First-principles data

V3CP (space group Cmcm) (axes a < c < b) was studied in DFT-r2SCAN, where its lattice parameter a equals 3.109 angstrom, its unit-cell parameter b equals 9.623 angstrom and its unit-cell parameter c equals 7.478 angstrom.
Within rev-vdW-DF2, the reaction B2* → 2 B* on Al-terminated θ-CuAl2(001) (remark: not checked against measurements) is found to have a reaction energy at infinite separation of the adsorbed species of 0.14 eV.
Within ωB97M-V//ωB97X-D3(BJ), the gas-phase reaction Ru(C2H5)Cp(CO) + Si(OH)(CH3)(OSiH3)2 → RuH(OSi(CH3)(OSiH3)2)(C2H5)Cp(CO) (second reactant: a molecular model of a silanol beside a methyl; surface modeled: a low-k organosilicate) (remark: not checked against measurements) is found to have a H(TS) − H(separated reactants) at 298 K on the singlet (S = 0) surface of 76.7 kJ/mol.
Within RPBE//rev-vdW-DF2, acac loss from adsorbed SiIOC(CH3)(CHC(CH3)(O)), giving acac* + SiI*, on Ni/Si-terminated NiSi(111) (acac: acetylacetonate) (remark: not checked against measurements) is found to have a reaction energy at infinite separation of the adsorbed species of -0.80 eV.
Within rev-vdW-DF2//r²SCAN+rVV10, the reaction [C6H6N]* + MoO2Cl2 → Cl* + [C6H6N]MoO2Cl at a full inhibitor layer of aniline (bound by aniline + OH* → C6H6N* + H2O; 2.7 per nm²), less one molecule per cell, on amorphous TiO2 film surface with an areal OH density of 4.1/nm² (1.46 nm² supercell) (remark: not checked against measurements; a higher saddle may lie on the way; an unconfirmed saddle; one patch of a glass that a learned potential made) is found to have a ΔE‡ relative to the separated reactants of -0.59 eV and an activation barrier from the adsorbed state of 0.60 eV.
Within scalar-relativistic Hartree-Fock, the selenium–rhodium neutral-atom pair in isolation (most stable electronic state found, E = 0 for the dissociated atoms) (remark: not checked against measurements) is found to have an interatomic potential energy U(r) at r = 1.3 Å of 42.59 eV, an interatomic potential energy U(r) at r = 1.4 Å of 26.70 eV, an interatomic potential energy U(r) at r = 1.5 Å of 16.65 eV, an interatomic potential energy U(r) at r = 1.6 Å of 10.24 eV, an interatomic potential energy U(r) at r = 1.8 Å of 3.400 eV and an interatomic potential energy U(r) at r = 2 Å of 0.551 eV.
Within DFT-r2SCAN, a Zn atom (with a share of the trapped electrons; neighbours O at 1.98, 2.00 and 2.09 Å; nearest metal In at 2.58 Å; 1.82 Å from the defect) at an O vacancy (charge 0; the missing O was bonded to 3 In and 1 Zn; nearest metals In at 1.7 Å, Zn at 1.8 Å, In at 2.2 Å, In at 3.0 Å and In at 3.3 Å) in amorphous indium zinc oxide with an atomic In:Zn ratio of 2:1 (remark: such values missed their lab check; a learned potential made the glass; it may ionize in a larger cell) is found to have a C_Q(⁶⁷Zn) of -21.5 MHz and a quadrupolar asymmetry parameter η_Q of 0.14.
the NH3 adsorption complex on an isolated two-dimensional WS2 single layer (molecularly adsorbed at 0.72 per nm²) was studied in HSE06-D3//r²SCAN+rVV10 (remark: not checked against measurements), where its adsorption energy E_ads (negative = exothermic) equals -0.19 eV.
An H on metal at an O vacancy holding one H (charge +1) in amorphous indium zinc oxide with an atomic In:Zn ratio of 1:1 was studied in DFT-r2SCAN (remark: such values missed their lab check, which had only other elements; a learned potential made the glass; some sites include a lasting rearrangement of the glass), where its mean magnitude of the ²H quadrupolar coupling constant C_Q over 12 sites equals 0.045 MHz, its minimum magnitude of the ²H quadrupolar coupling constant C_Q over 12 sites equals 0.025 MHz, its max. absolute ²H QCC (C_Q, 12 sites) equals 0.071 MHz and its variability (1 SD) in the magnitude of the ²H QCC (C_Q) across 12 sites equals 0.013 MHz.
Within rev-vdW-DF2, CH3C(O)N adsorbed on the Cu(111) surface is found to have a Bader net charge Q_ads of -0.93 e, a work function change upon adsorption at one adsorbate per 0.9 nm² of -0.35 eV and a highest harmonic wavenumber of the adsorbate of 3064 cm^-1.
a 6-atom In cluster on α-cristobalite SiO2(101) at 4.9 F nm⁻² (lowest-lying isomer found, unreacted with the support) was studied in HSE06+D3(BJ)//r²SCAN+rVV10 (remark: the same calculation in r2SCAN+rVV10 missed its lab check), where its E_b/n relative to isolated adatoms (positive = attractive) equals 1.22 eV, its average binding energy per atom of the supported cluster, free-atom reference (positive = bound) equals 1.63 eV and its dissociation energy into adsorbed 4-atom and 2-atom clusters equals 2.24 eV.
Within one-shot HSE06 on r²SCAN+rVV10 orbitals and geometries, the 6-cation-layer free-standing (001) slab of C2/m θ-Al2O3 (Miller indices referred to a 11.8 × 2.9 × 5.6 Å cell, 2×1 surface cell, 3 HF adsorbed per 34 Å² cell on each surface) (remark: not checked against measurements; some molecules are loosely bound and turn easily; sensitive to the arrangement of H) is found to have a shift in bulk-based ionization potential from the bare-slab value (averaged over both surfaces) of 0.35 eV.
the aqueous cleavage of the Si-N bond of Si(NH2)3-NHSiF3 (a cluster model of silicon nitride) by HF2⁻ (3 further explicit waters, etchant at 1 mol/L, associative path) was studied in ωB97M-V/SMD//B3LYP-D4 (remark: this method missed its lab check), where its electronic energy of the product complex relative to the isolated reactants equals -73.3 kJ/mol.
a Si dangling bond (backed by two Si and one O) near the interface of HfO2/SiO2 on Si(001) (model 2) (0.6 Å into the Si from interface 4, the lower (001) face of Si against SiO2) was studied in TASK (remark: one site in one model; the same calculation in HSE06 failed its lab check), where its thermodynamic charge-state transition energy (0/-1) from the top of the silicon valence band equals 0.85 eV.
the gas-phase ion-pair formation e⁻ + CuCp(C2H4) → Cu(C2H4)⁺ + Cp⁻ + e⁻ was studied in r²SCAN-D4//ωB97X-D3(BJ) (remark: not checked against measurements), where its reaction threshold energy from thermochemistry at 0 K equals 8.39 eV.
The reaction Cl* + H* → HCl(g) (recombinative desorption) with one atom from each of two neighbouring top atoms that aren't dimerised (SiH-Cl and SiH-H) on otherwise H-covered Si (001)-2×1 surface with +3.0% in-plane lattice strain (2.51 nm² surface cell) was studied in RPBE//r²SCAN+rVV10 (remark: not checked against measurements), where its E_rxn to fully separated products equals 0.52 eV, its reaction energy with products still adsorbed equals 0.60 eV and its desorption energy of the gas-phase product equals -0.08 eV.